Cr on Ti's site in Ti2AlC [P63/mmc] was studied in r2SCAN meta-GGA, where its Bader charge of Cr equals 0.77 e, its magnetic moment of Cr equals 1.77 μB, its relaxation volume equals -5.5 Å³ and its shortest Cr-C distance equals 2.04 Å. Aluminum-site titanium paired with nitrogen-site sulfur in wurtzite aluminum nitride (in its lowest form at each charge) was studied in DD-r²SCAN (remark: not checked against measurements), where its lowest principal value of the elastic dipole (positive if it expands the crystal) (charge 0) equals 19.8 eV, its middle principal value of the elastic dipole (positive if it expands the crystal) (charge 0) equals 26.7 eV and its highest principal value of the elastic dipole (positive if it expands the crystal) (charge 0) equals 26.7 eV.